Task: estimate the r2SCAN result for amorphous nickel-molybdenum-silicon (56 at.% Ni, 21 at.% Mo and 23 at.% Si) (remark: a learned potential made the glass; this method failed its lab check).
Answer: thermal conductivity (electronic + lattice) at room temperature 5.42 W/(m·K), charge-carrier thermal conductivity at room temperature 4.65 W/(m·K) and lattice thermal conductivity at room temperature 0.77 W/(m·K)

Task: estimate the r2SCAN result for amorphous Zr56Ti33Si11 (remark: a learned potential made the glass; this method failed its lab check).
Answer: thermal conductivity (electronic + lattice) at room temperature 4.87 W/(m·K), charge-carrier thermal conductivity at room temperature 4.28 W/(m·K) and lattice thermal conductivity at room temperature 0.58 W/(m·K)

Q: What does r2SCAN give for amorphous zirconium-titanium-boron (59 at.% Zr, 16 at.% Ti and 25 at.% B) (remark: a learned potential made the glass; this method failed its lab check)?
A: The thermal conductivity (electronic + lattice) at room temperature is 4.49 W/(m·K), the charge-carrier thermal conductivity at room temperature is 3.94 W/(m·K) and the lattice thermal conductivity at room temperature is 0.55 W/(m·K).

Task: estimate the r2SCAN result for amorphous tungsten-silicon (62 at.% W and 38 at.% Si) (remark: a learned potential made the glass; this method failed its lab check).
Answer: thermal conductivity (electronic + lattice) at room temperature 4.34 W/(m·K), charge-carrier thermal conductivity at room temperature 3.86 W/(m·K) and lattice thermal conductivity at room temperature 0.49 W/(m·K)

Task: estimate the r2SCAN result for amorphous nickel-magnesium-silicon (61 at.% Ni, 16 at.% Mg and 23 at.% Si) (remark: a learned potential made the glass; this method failed its lab check).
Answer: thermal conductivity (electronic + lattice) at room temperature 6.62 W/(m·K), charge-carrier thermal conductivity at room temperature 5.88 W/(m·K) and lattice thermal conductivity at room temperature 0.73 W/(m·K)

Task: estimate the r2SCAN result for amorphous tungsten-iridium-gold (55 at.% W, 40 at.% Ir and 5 at.% Au) (remark: a learned potential made the glass; this method failed its lab check).
Answer: thermal conductivity (electronic + lattice) at room temperature 5.09 W/(m·K), charge-carrier thermal conductivity at room temperature 4.48 W/(m·K) and lattice thermal conductivity at room temperature 0.60 W/(m·K)

Q: What does r2SCAN give for amorphous nickel-zirconium-copper (59 at.% Ni, 34 at.% Zr and 7 at.% Cu) (remark: a learned potential made the glass; this method failed its lab check)?
A: The thermal conductivity (electronic + lattice) at room temperature is 5.07 W/(m·K), the charge-carrier thermal conductivity at room temperature is 4.35 W/(m·K) and the lattice thermal conductivity at room temperature is 0.72 W/(m·K).

Task: estimate the r2SCAN result for amorphous nickel-gold-boron (61 at.% Ni, 22 at.% Au and 17 at.% B) (remark: a learned potential made the glass; the alloy has partly unmixed; this method failed its lab check).
Answer: thermal conductivity (electronic + lattice) at room temperature 8.81 W/(m·K), charge-carrier thermal conductivity at room temperature 8.25 W/(m·K) and lattice thermal conductivity at room temperature 0.56 W/(m·K)

Task: estimate the r2SCAN result for amorphous W72Y15N13 (remark: a learned potential made the glass; the alloy has partly unmixed; this method failed its lab check).
Answer: thermal conductivity (electronic + lattice) at room temperature 4.26 W/(m·K), charge-carrier thermal conductivity at room temperature 3.77 W/(m·K) and lattice thermal conductivity at room temperature 0.49 W/(m·K)

Task: estimate the r2SCAN result for amorphous W70C30 (remark: a learned potential made the glass; this method failed its lab check).
Answer: thermal conductivity (electronic + lattice) at room temperature 5.16 W/(m·K), charge-carrier thermal conductivity at room temperature 4.62 W/(m·K) and lattice thermal conductivity at room temperature 0.54 W/(m·K)

Task: estimate the r2SCAN result for amorphous Ta51Ti49 (remark: a learned potential made the glass; some cells are partly ordered; this method failed its lab check).
Answer: thermal conductivity (electronic + lattice) at room temperature 5.39 W/(m·K), charge-carrier thermal conductivity at room temperature 4.91 W/(m·K) and lattice thermal conductivity at room temperature 0.48 W/(m·K)

Q: What does r2SCAN give for amorphous molybdenum-tungsten (51 at.% Mo and 49 at.% W) (remark: a learned potential made the glass; some cells are partly ordered; this method failed its lab check)?
A: The thermal conductivity (electronic + lattice) at room temperature is 7.02 W/(m·K), the charge-carrier thermal conductivity at room temperature is 6.38 W/(m·K) and the lattice thermal conductivity at room temperature is 0.64 W/(m·K).